Simulation summary

gas-phase dissociative ionization e⁻ + YCl2(NMe2) → YCl2⁺ + NMe2 + 2 e⁻ / r²SCAN-D4//ωB97X-D3(BJ) (remark: not checked against measurements) / thermochemical threshold Eth(0 K): 10.13 eV